rhombohedral FeNi₁₁Ca₄O₁₆ [R3̄m]
functional: r2SCAN+U
density: 5.70 g/cm³
energy above competing phases: 70 meV/atom

hexagonal AlRe₃TaSc [P6₃mc]
functional: r²SCAN
density: 13.66 g/cm³
energy above competing phases: 69 meV/atom
cohesive energy: 6.75 eV/atom
states at Fermi level: 0.40 per eV per atom

monoclinic HfAgRbSeS₂ [P2₁/m]
functional: r²SCAN
density: 5.63 g/cm³
energy above competing phases: -12 meV/atom
cohesive energy: 4.43 eV/atom

orthorhombic LuSi [Pnma]
functional: r²SCAN
density: 8.51 g/cm³
energy above competing phases: -80 meV/atom
cohesive energy: 5.35 eV/atom
states at Fermi level: 0.39 per eV per atom
expt.: LuSi (Cmcm): density = 8.461 g/cm³ (X-ray)

orthorhombic LaCaSi₂ [Amm2]
functional: r²SCAN
density: 3.95 g/cm³
energy above competing phases: 26 meV/atom
cohesive energy: 4.54 eV/atom
states at Fermi level: 0.65 per eV per atom

triclinic IrAl₁₆Ga₈In₇O₄₈ [P1]
functional: r²SCAN
density: 5.09 g/cm³
energy above competing phases: 87 meV/atom
cohesive energy: 5.53 eV/atom

tetragonal Ga₄In₄Rh₈H [P4/mmm], spin-paired calculation
functional: r²SCAN
density: 10.67 g/cm³
cohesive energy: 4.46 eV/atom
states at Fermi level: 0.272 per eV per atom

hexagonal ZrCo₂Ge [P6₃/mmc]
functional: r²SCAN
density: 8.07 g/cm³
energy above competing phases: 129 meV/atom
cohesive energy: 5.12 eV/atom
states at Fermi level: 0.40 per eV per atom

2H-MoTe₂ [P6₃/mmc]
functional: r2SCAN+rVV10
density: 7.39 g/cm³
energy above competing phases: 13 meV/atom
cohesive energy: 3.96 eV/atom
expt.: density = 7.7 g/cm³ (hexagonal, 298 K), cohesive energy = 4.05 eV per atom (heats of formation)

monoclinic Sc₅Te₄Se₄ [P2/c]
functional: r2SCAN+rVV10
density: 4.93 g/cm³
cohesive energy: 4.78 eV/atom
states at Fermi level: 0.317 per eV per atom

orthorhombic Co₅Th₅Y₃Si₉ [Amm2]
functional: r²SCAN
density: 7.21 g/cm³
energy above competing phases: 137 meV/atom
cohesive energy: 5.52 eV/atom
states at Fermi level: 0.64 per eV per atom

monoclinic GeAs₂O₇ [P2₁]
functional: r2SCAN+rVV10
density: 4.31 g/cm³
energy above competing phases: 16 meV/atom
cohesive energy: 4.46 eV/atom

Cs7NaPt4Br8Cl16 [Cmm2]
functional: HSEsol
density: 4.42 g/cm³
energy above competing phases: 12 meV/atom

monoclinic Mo₂Nb₂O₁₁ [P2₁/c]
functional: r²SCAN
density: 4.34 g/cm³
energy above competing phases: 11 meV/atom
cohesive energy: 6.14 eV/atom

orthorhombic AlScBeO₄ [Pnma]
functional: PBEsol
density: 3.67 g/cm³
energy above competing phases: 5 meV/atom

GaZr₂C MAX phase
functional: r²SCAN
density: 6.45 g/cm³
energy above competing phases: 38 meV/atom
cohesive energy: 6.29 eV/atom
states at Fermi level: 0.30 per eV per atom

orthorhombic Hg₂Rb₃F₇ [Cmcm]
functional: r2SCAN+rVV10
density: 5.73 g/cm³
energy above competing phases: 3 meV/atom
cohesive energy: 3.18 eV/atom

FeCoGa6 [Cmmm]
functional: PBEsol
density: 7.24 g/cm³
states at Fermi level: 0.44 per eV per atom

Ba4Sc6O13 [Iba2]
functional: r²SCAN
density: 4.98 g/cm³
energy above competing phases: 58 meV/atom
cohesive energy: 6.50 eV/atom

rhombohedral Mo₄Li₄N₇ [R3m]
functional: r²SCAN
density: 5.50 g/cm³
cohesive energy: 4.80 eV/atom
states at Fermi level: 0.306 per eV per atom

triclinic ordered ScSiTe₁.₅SeS₀.₅ [P1]
functional: r2SCAN+rVV10
density: 4.37 g/cm³
energy above competing phases: 53 meV/atom
cohesive energy: 4.43 eV/atom

hexagonal RhMg₂P [P6₃/mmc]
functional: r²SCAN
density: 4.66 g/cm³
energy above competing phases: 151 meV/atom
cohesive energy: 3.64 eV/atom
states at Fermi level: 0.36 per eV per atom

trigonal Pd₂Ta₄C₃ [P3̄m1]
functional: r²SCAN
density: 13.74 g/cm³
energy above competing phases: 68 meV/atom
cohesive energy: 7.52 eV/atom
states at Fermi level: 0.39 per eV per atom

rhombohedral Ga₆ZnNi₄Ge₂ [R3̄m]
functional: r²SCAN
density: 7.64 g/cm³
energy above competing phases: 138 meV/atom
cohesive energy: 3.63 eV/atom
states at Fermi level: 0.32 per eV per atom

AlScO₃ perovskite [Pnma]
functional: r2SCAN+rVV10
density: 4.32 g/cm³
energy above competing phases: 4 meV/atom
cohesive energy: 6.94 eV/atom
expt.: density = 4.28 g/cm³ (perovskite)

rhombohedral Mo₃Tl₂O₁₂ [R3̄]
functional: r2SCAN+U
density: 4.38 g/cm³
energy above competing phases: 10 meV/atom

orthorhombic In₃SbAs₂ [Cmc2₁]
functional: r2SCAN+rVV10
density: 5.66 g/cm³
energy above competing phases: 16 meV/atom
cohesive energy: 3.10 eV/atom

rhombohedral Ir₂La₄Te [R3̄m]
functional: r2SCAN+rVV10
density: 8.09 g/cm³
energy above competing phases: 24 meV/atom
cohesive energy: 5.96 eV/atom
states at Fermi level: 0.37 per eV per atom

Na4RuIr3Ge4 [Pm]
functional: r²SCAN
density: 8.44 g/cm³
energy above competing phases: 95 meV/atom
cohesive energy: 4.23 eV/atom
states at Fermi level: 0.29 per eV per atom

tetragonal Re₂Ta₅Se₂ [I4/mmm]
functional: rev-vdW-DF2
density: 14.70 g/cm³
energy above competing phases: 112 meV/atom
states at Fermi level: 0.75 per eV per atom

NiMo2O7 [P21212]
functional: r2SCAN+U
density: 4.01 g/cm³
energy above competing phases: 92 meV/atom

rhombohedral Ga₂Mg₃P₄ [R3̄m]
functional: r²SCAN
density: 3.03 g/cm³
energy above competing phases: 234 meV/atom
cohesive energy: 3.17 eV/atom